| Compound | Space group | System | Method | Remark | Result |
|---|---|---|---|---|---|
| Q³ α-cristobalite SiO2(101) surface (4.9 SiOH nm⁻²) | - | band of the Si-O stretch of O bonded to Hf and Si (mixed with the Hf-O stretch of O bonded to Hf and Si; one mode per cell) at the reacting site after the step O-HfBr3* + H → O-HfBr2* + HBr (earlier: HfBr4 binds at O-H and loses Br as HBr), 1.6 nm² cell | DFT-PBEsol | not checked against measurements; the product may have lower forms | infrared intensity (per cell, field normal to the surface) 260 km/mol |
| otherwise clean Ge(001)-2×1 | - | reaction In(CH3)2* → InCH3* + CH3* (decomposition of an adsorbed fragment; the group's CH3 moves to a surface Ge atom that is three or more bonds from its site, and its In atom bonds to a surface Ge atom that is two bonds from its site) at the two atoms of one dimer (Ge-In(CH3)2 and Ge-CH3), 2.56 nm² cell | RPBE//r2SCAN+rVV10 | not checked against measurements; the reference surface relaxed to a lower form | reaction energy -0.52 eV; reaction energy (to the product, at the best site found) -0.81 eV |
| GaAs (F-43m) with P on 3.12% of the As sites (6.9×10²⁰ cm⁻³) | - | periodic array of neutral dopants, at the undoped r2SCAN lattice, no spin-orbit coupling | TASK on r2SCAN geometries | not checked against measurements | number of free carriers per dopant in the host's bands 0.00 |
| MgZnO2, Pmc2₁ phase, with 6.25% of Mg replaced by Zr (1.3 × 10^21 cm^-3) | - | ordered alloy, periodic array of neutral dopants, at the undoped r2SCAN lattice, no spin-orbit coupling | LAK on r2SCAN geometries | the same calculation in HSE06 missed its lab check | rise of the absorption edge (undoped host with as many electrons in rigid bands) 1.577 eV; optical effective mass (undoped host with as many electrons in rigid bands) 0.596 m_e; unscreened plasma energy (undoped host with as many electrons in rigid bands) 2.47 eV |
| Pt(111) (clean surface) | - | Cl atom (bonded to Hf) of intact adsorbed HfCl4, coverage 0.94 per nm² | RPBE ΔSCF on r2SCAN+rVV10 geometries | its lab check passed, but had no case like this; a charge-transfer final state, so the main line may lie higher | core-level Cl 2p3/2 binding energy (from the Fermi level, calibrated to one measured line) 198.11 eV |
| hydrogen loss from adsorbed CH3CH(CH2)NCHCH (CH3CH(CH2)NCHCH* → CH3CH(CH)NCHCH* + H*) on the Ni/Si-terminated NiSi(010) slab with bulk axes b < a < c | - | - | harmonic transition-state theory on rev-vdW-DF2 | this method missed its lab check on barriers | log10 of the forward rate constant in s⁻¹ (200 °C) 1.1; log10 of the forward rate constant in s⁻¹ (300 °C) 3.2; log10 of the forward rate constant in s⁻¹ (400 °C) 4.7; log10 of the backward rate constant in s⁻¹ (300 °C, per site at unit coverages) 6.7 |
| amorphous Si3N4 slab bearing 4.3 NH2 and 4.3 NH per square nanometer of surface | - | etch step (*N)2(*NH)Si(NH2) + HCl(g) → (*N)2(*NH)SiCl + NH3(g) (HCl replacing NH2), at the Si that starts bonded to N at 1.71, N at 1.71, N at 1.81 and N at 1.85 Å, whose 1.71 Å bond breaks, 1.16 nm² cell | HSE06-D3(BJ)//r2SCAN+rVV10 | not checked against measurements; a proton is already shared or passed in the adsorbed state; one patch of a glass that a learned potential made; one site of one small amorphous model; the surface is metastable, as it has a lower form | adsorption energy before reaction (negative if bound) -1.23 eV |
| an O vacancy with added H and F near the interface of amorphous SiO2 on amorphous InGaZnO4 | - | 0.3 Å into the amorphous SiO2 from interface 1 | DFT-HSE06 | one site in one model; a nearby site is lower; a lower state of another sort isn't counted; not checked against measurements | passivation reaction energy (negative if exothermic) exchanging atoms with H2 molecules and F2 molecules (Fermi level at mid-gap of amorphous InGaZnO4) -5.75 eV; passivation reaction energy (negative if exothermic) from HF (Fermi level at mid-gap of amorphous InGaZnO4) -2.85 eV |
| polar orthorhombic (Pca21) HfO2 with S on 1.56% of the anion sites | - | stress-free, Hf32O63S cell | DFT-HSE06 | not checked against measurements | calculated band gap (counting any defect levels) 5.0 eV |
| Ni2Si (dinickel silicide) | Pnma | Na diffusion by exchange with a vacancy, on Ni's site, paired with a vacancy of Ni, axes b < a < c | DFT-r2SCAN | - | Bader charge of Na (in the lowest state) 0.75 e; magnetic moment of Na (in the lowest state) 0 μB; relaxation volume (in the lowest state) 3.5 Å³; shortest Na-Si distance (in the lowest state) 2.56 Å; shortest Na-Ni distance (in the lowest state) 2.60 Å |
| F⁻-induced In–O bond scission in the In2O3 model cluster InCl2(H2O)-OIn(OH)2(H2O) in water | - | 3 further explicit waters, etchant at 1 mol/L, a path on which the metal first binds the new group | LC-ωPBE-D3(BJ)/SMD//B3LYP-D4 | this method missed its lab check; the metal has fewer neighbors than in many solids, so may react far more easily than its film; the metal may hold too few waters; ωB97M-V's barriers on metals are below measured ones; forms with a further bridge, which can be much lower, were left out | Gibbs energy barrier at 25 °C (largest rise from the reactants or any minimum reached first) 40.9 kJ/mol; log10 of the Eyring rate per bond in s⁻¹ (25 °C, 1 mol/L of etchant) 5.6 |
| c-silicon | - | Se at a substitutional site complexed with the Ni interstitial, in its lowest form at each charge | DFT-HSE06 | - | lowest principal value of the elastic dipole (positive if it expands the crystal) (charge +1, Fermi level at the valence band top) 3.6 eV; middle principal value of the elastic dipole (positive if it expands the crystal) (charge +1, Fermi level at the valence band top) 6.1 eV; highest principal value of the elastic dipole (positive if it expands the crystal) (charge +1, Fermi level at the valence band top) 8.8 eV |
| Zn-Zr co-doped h-BN-like AlN (8.33% Zn, 8.33% Zr of cation sites), constrained to be planar | - | clamped to the wurtzite phase's (0001) plane at 0% biaxial strain, one quasi-random Al40Zn4Zr4N48 cell | DFT (LDA) | not checked against measurements | lattice constant a 3.147 Å; lattice constant c 4.486 Å |
| amorphous Al2O3 on amorphous InGaZnO4 | - | O atom (bonded to 1 H at 1.00 Å and 2 Ga at 1.80 to 2.00 Å; bonded to the added H; 2.4 Å into the amorphous InGaZnO4 from the interface) at an O vacancy with added 2 H (charge +4; 1.9 Å into the amorphous InGaZnO4 from the interface) in a stack | DFT-HSE06 | one small model of the interface; includes a wider rearrangement of the stack; atoms move off their sites; the passivant doesn't stay bonded at the defect | intrinsic-atomic-orbital (IAO) charge of O (ground state) -0.72 e |
| In-Zn-O in the amorphous phase (In:Zn at. ratio 2:1) | - | In atom (bonded to 5 O; to 6 O without the defect; 2.44 Å from the defect) at an O vacancy holding one H (charge +1; as H on metal; the missing O was bonded to 4 In; nearest metals In at 1.9 Å, In at 2.1 Å, In at 2.4 Å, In at 2.6 Å and In at 3.3 Å) | DFT-r2SCAN | not checked against measurements; a learned potential made the glass; without the cell's charged background, about 0.2 eV higher per unit of positive charge; with the core hole its sign may differ | initial-state In 1s binding-energy shift (relative to its element's mean in the defect-free film) 0.23 eV; initial-state In 1s binding-energy shift (relative to the same atom without the defect) 0.28 eV |
| lithium- and phosphorus-codoped wurtzite AlN, with 12.5% and 12.5% of cation sites occupied, respectively | - | stress-free, one quasi-random Al36Li6P6N48 cell, lowest unconstrained path found for polarization reversal in 48 formula units | r2SCAN+rVV10 | - | volume per cation site (at the transition state) 20.81 Å³; c/a ratio (at the transition state) 1.608; calculated band gap (at the transition state) 0.7 eV |